| crystal | space group | case | theory | remark | result |
|---|---|---|---|---|---|
| beta-Ga2O3 | C2/m | S on O's site next to S on O's site, charge +1, spin 1/2, on the O site with 3 Ga at a mean 1.91 Å and the O site with 3 Ga at a mean 1.91 Å, about Ci symmetry, nucleus: O with 4 Ga at 1.87 to 2.12 Å, 2.88 Å from the atom with the most spin, mean of 2 alike | PBEsol on HSE06 geometries | this charge is never the stable one | isotropic ¹⁷O hyperfine coupling a -10.7 MHz; axial ¹⁷O hyperfine coupling b (A∥ = a + 2b) -2.93 MHz; quadrupole coupling eQVzz/h of ¹⁷O -1.87 MHz; net spin on the atom (in its Voronoi cell) 0.018 electrons |
| alpha-Al$_2$O$_3$ | - | substitutional Cd impurity at the Al site, charge 0, spin 1/2, about C1 symmetry, nucleus: O with 3 Al at 1.81 to 1.93 Å and 1 Cd at 2.06 Å, 2.99 Å from the atom with the most spin | HSE06 | - | isotropic ¹⁷O hyperfine coupling a -3.84 MHz; axial ¹⁷O hyperfine coupling b (A∥ = a + 2b) -9.58 MHz; quadrupole coupling eQVzz/h of ¹⁷O 2.12 MHz; field-gradient asymmetry η 0.42; net spin on the atom (in its Voronoi cell) 0.051 electrons; net s spin on the atom (in its PAW sphere) 0.001 electrons |
| ordered Hf$_{0.5}$Zr$_{0.5}$O$_2$ | Pc | complex formed by a substitutional La impurity at the Hf site and an interstitial H atom, polar orthorhombic phase, Hf and Zr in alternate (001) planes, charge +1, spin 1/2, about C1 symmetry, nucleus: O with 2 Hf at 2.04 to 2.14 Å and 1 Zr at 2.15 Å, 4.55 Å from the atom with the most spin | DD-PBE0 on HSE06 geometries | a lower, rearranged state exists | isotropic ¹⁷O hyperfine coupling a -3.11 MHz; axial ¹⁷O hyperfine coupling b (A∥ = a + 2b) -3.86 MHz; quadrupole coupling eQVzz/h of ¹⁷O 1.44 MHz; net spin on the atom (in its Voronoi cell) 0.021 electrons |
| o-HfO$_2$ | Pca2$_1$ | complex formed by a substitutional Mg impurity at the Hf site and a substitutional Si impurity at the Hf site, charge -3, spin 1/2, about C1 symmetry, nucleus: O with 1 Si at 1.67 Å, 1 Mg at 2.11 Å and 1 Hf at 2.14 Å, 1.67 Å from the atom with the most spin | HSE06 | the electron may be partly the host's own | isotropic ¹⁷O hyperfine coupling a -43.0 MHz; axial ¹⁷O hyperfine coupling b (A∥ = a + 2b) -10.1 MHz; net spin on the atom (in its Voronoi cell) 0.057 electrons; net s spin on the atom (in its PAW sphere) 0.005 electrons; net p spin on the atom (in its PAW sphere) 0.043 electrons |
| monoclinic O$_2$Zr | - | substitutional Au impurity at the Zr site, charge -2, spin 1/2, about C1 symmetry, nucleus: O with 2 Zr at 2.00 to 2.09 Å and 1 Au at 2.08 Å, 2.08 Å from the atom with the most spin | r²SCAN on HSE06 geometries | in a test radical the isotropic part was over 25% off the all-electron value | isotropic ¹⁷O hyperfine coupling a -73.9 MHz; axial ¹⁷O hyperfine coupling b (A∥ = a + 2b) -18.1 MHz |
| α-quartz SiO2 | P3221 | Hf on Si's site next to P on Si's site, charge 0, spin 1/2, about C1 symmetry, nucleus: O with 1 P at 1.58 Å and 1 Hf at 1.98 Å, 1.58 Å from the atom with the most spin | DD-PBE0 on HSE06 geometries | this charge is never the stable one | isotropic ¹⁷O hyperfine coupling a -10.2 MHz; axial ¹⁷O hyperfine coupling b (A∥ = a + 2b) -3.19 MHz; quadrupole coupling eQVzz/h of ¹⁷O -5.71 MHz; net spin on the atom (in its Voronoi cell) 0.017 electrons |
| B1 MgO | - | complex formed by a substitutional Na impurity at the Mg site and a substitutional Ti impurity at the Mg site, charge 0, spin 1/2, about Cs symmetry, nucleus: O with 5 Mg at 2.11 to 2.13 Å and 1 Ti at 2.12 Å, 2.12 Å from the atom with the most spin | DD-PBE0 on HSE06 geometries | - | isotropic ¹⁷O hyperfine coupling a 0.77 MHz; axial ¹⁷O hyperfine coupling b (A∥ = a + 2b) -3.20 MHz; quadrupole coupling eQVzz/h of ¹⁷O -0.70 MHz; net spin on the atom (in its Voronoi cell) 0.022 electrons |
| rutile TiO2 | P42/mnm | Y on Ti's site, charge 0, spin 1/2, about C1 symmetry, nucleus: O with 3 Ti at 2.11 to 2.17 Å, with the most spin | r²SCAN on HSE06 geometries | in a test radical the isotropic part was over 25% off the all-electron value | isotropic ¹⁷O hyperfine coupling a -95.9 MHz; axial ¹⁷O hyperfine coupling b (A∥ = a + 2b) -118 MHz |